1. anatase-type O$_2$Sn, neutral Sn vacancy (V$_\text{Sn}$), 30-atom cell, Sn-rich: r²SCAN formation energy 12.8 eV
2. Al$_2$C$_4$Mo$_3$Ta$_3$ in P$\bar{3}$m1, trigonal, neutral Mo vacancy (V$_\text{Mo}$) (3-fold site), 48-atom cell, from the pure elements: r²SCAN formation energy 1.2 eV
3. C$_3$Cr$_2$NTi$_2$ in R$\bar{3}$m, rhombohedral, neutral Ti vacancy (V$_\text{Ti}$), 32-atom cell, from the pure elements: HSE06 (remark: doubtful: it includes the strain energy of another functional's geometry) formation energy -0.8 eV
4. Pt3Cu2Al10 in I4/mmm, neutral Al vacancy (next to 6 Al, 2 Cu and 2 Pt), 30-atom cell, from the pure elements: MACE-MPA-0 (machine-learned potential) formation energy 2.1 eV
5. Al4P3As in Amm2, neutral P interstitial, 32-atom cell, from the pure elements: OFR2 formation energy 3.4 eV
6. Cu$_6$MnSe$_8$W in P$\bar{4}$m2, tetragonal, neutral Se vacancy (V$_\text{Se}$) (next to 3 Cu and 1 Mn), 32-atom cell, from the pure elements: r²SCAN formation energy 1.9 eV
7. NaC2O2 in P21/c, neutral O vacancy (3-fold site), 40-atom cell, from the pure elements: PBEsol formation energy 4.5 eV
8. Cu$_9$Ga$_2$Zn in P4/mmm, tetragonal, neutral Zn on the Ga site (Zn$_\text{Ga}$), 48-atom cell, from the pure elements: SevenNet-l3i5 (machine-learned potential) formation energy 0.0 eV
9. SrCuBiS3 in Cmcm, neutral Bi vacancy, 36-atom cell, from the pure elements: SCAN+rVV10 (remark: doubtful: it includes the strain energy of another functional's geometry) formation energy 2.5 eV
10. PtTi in P4/mmm, tetragonal, neutral Pt vacancy (V$_\text{Pt}$), 32-atom cell, Ti-rich: PBEsol formation energy 1.7 eV
11. CoO$_6$RaTe in P312, trigonal, neutral Cu in an interstitial position (Cu$_\text{i}$), 27-atom cell, from the pure elements: LAK (remark: doubtful: it includes the strain energy of another functional's geometry) formation energy 2.1 eV
12. Al$_9$Cu$_4$Ni$_2$ in P$\bar{3}$m1, trigonal, neutral Cu vacancy (V$_\text{Cu}$) (next to 8 Al and 3 Cu), 45-atom cell, from the pure elements: OFR2 (remark: doubtful: it includes the strain energy of another functional's geometry) formation energy 0.7 eV
13. AlNbO4 in C2/c, neutral Nb vacancy, 24-atom cell, from the pure elements: PET-OMat-S (machine-learned potential) formation energy 14.9 eV
14. NiAs-type AlP, neutral interstitial P (P$_\text{i}$), 48-atom cell, P-rich: r²SCAN formation energy 2.6 eV
15. NaCl-type SeY, neutral interstitial Y (Y$_\text{i}$), 32-atom cell, Se-rich: PET-MAD-S 1.6 (machine-learned potential) formation energy 9.9 eV
16. Au$_4$Bi$_2$Ge in P2$_1$/m, monoclinic, neutral Bi vacancy (V$_\text{Bi}$) (next to 6 Au and 1 Ge), 28-atom cell, from the pure elements: SevenNet-l3i5 (machine-learned potential) formation energy 0.5 eV
17. In2Ga5As6Sb in Cm, neutral As vacancy (site 4 of 6), 42-atom cell, from the pure elements: r²SCAN (remark: doubtful: it includes the strain energy of another functional's geometry) formation energy 3.4 eV
18. Cu$_6$Pt$_5$ in P1, triclinic, neutral B in an interstitial position (B$_\text{i}$), 33-atom cell, Pt-rich: PBEsol formation energy 0.2 eV
19. Ga$_6$HfSc in P4/mmm, tetragonal, neutral Sc vacancy (V$_\text{Sc}$), 32-atom cell, from the pure elements: HSE06 (remark: doubtful: it includes the strain energy of another functional's geometry) formation energy 2.2 eV
20. AuO$_2$Pd in P6$_3$/mmc, hexagonal, neutral Pd vacancy (V$_\text{Pd}$), 32-atom cell, from the pure elements: MACE-MPA-0 (machine-learned potential) formation energy 0.8 eV
21. AlCZr$_2$ in R$\bar{3}$m, rhombohedral, neutral Zr on the Al site (Zr$_\text{Al}$), 28-atom cell, from the pure elements: r²SCAN formation energy 1.1 eV
22. CoMo$_2$Ni in I4/mmm, tetragonal, neutral Co vacancy (V$_\text{Co}$), 32-atom cell, from the pure elements: r²SCAN formation energy 2.1 eV
23. Ag$_2$Ba$_5$Sn in Fmmm, orthorhombic, neutral Sn vacancy (V$_\text{Sn}$), 32-atom cell, from the pure elements: LDA (remark: doubtful: it includes the strain energy of another functional's geometry) formation energy 2.8 eV
24. Pb$_4$S$_4$SeSn in Cm, monoclinic, neutral F in an interstitial position (F$_\text{i}$), 30-atom cell, from the pure elements: PBEsol formation energy -2.1 eV
25. Ga$_2$Ni$_4$ScTi in P$\bar{6}$m2, hexagonal, neutral Ni vacancy (V$_\text{Ni}$) (next to 3 Ga, 4 Ni, 3 Sc and 1 Ti), 32-atom cell, from the pure elements: MACE-MPA-0 (machine-learned potential) formation energy 1.4 eV
26. C$_5$HfTi$_4$ in R$\bar{3}$m, rhombohedral, neutral Ti vacancy (V$_\text{Ti}$) (site 2 of 2), 40-atom cell, from the pure elements: HSE06 (remark: doubtful: it includes the strain energy of another functional's geometry) formation energy 10.6 eV
27. HfLa$_4$O$_{10}$Zr in Amm2, orthorhombic, neutral O vacancy (V$_\text{O}$) (next to 1 Hf), 48-atom cell, from the pure elements: HSE06 (remark: doubtful) formation energy 6.6 eV
28. YSc3Al2N6 in C2/m, neutral Y-on-Sc antisite (site 2 of 2), 36-atom cell, from the pure elements: PBEsol formation energy 0.9 eV
29. F$_3$V in Pm$\bar{3}$m, cubic, neutral vanadium vacancy (Vac$_\text{V}$), 32-atom cell, F-rich: r2SCAN+D3(BJ) formation energy -7.2 eV
30. perovskite FeO$_3$Sr, neutral Fe on the Sr site (Fe$_\text{Sr}$), 35-atom cell, from the pure elements: r²SCAN formation energy 5.7 eV
31. N$_8$ScZr$_6$ in Fm$\bar{3}$m, cubic, neutral N vacancy (V$_\text{N}$) (5-fold site), 30-atom cell, from the pure elements: HSE06 (remark: doubtful: it includes the strain energy of another functional's geometry) formation energy 3.3 eV
32. Al$_6$BaPt in P4/mmm, tetragonal, neutral interstitial Al (Al$_\text{i}$), 32-atom cell, from the pure elements: MS1 (remark: doubtful: it includes the strain energy of another functional's geometry) formation energy 0.8 eV